{"compound": "the gas-phase reaction RuCl4 → RuCl3 + Cl", "method": "PBE0-D3(BJ)", "remark": "a ground state's spin is unsure", "Ru-L bond length in the reactant (L = leaving ligand, bound through Cl) [Å]": 2.170, "Σ(Wiberg-Mayer bond orders) to the leaving ligand": 0.92, "inverse compliance constant of the breaking bond [N/m]": 290, "QTAIM charge of the leaving ligand in the reactant [e]": -0.33, "D_e to unrelaxed fragments [kJ/mol]": 308}